DFT results

PET-OMat-S (machine-learned potential) predicts that BSiGeAs (P-4) has a formation energy per atom of 0.01 eV/atom. rev-vdW-DF2 gives a thin film exposing the (010) face of BeZnTe2 (thickness ≈ 8 Å, indexed as {11-20} in the underlying hexagonal cell) a calculated band gap of 2.21 eV.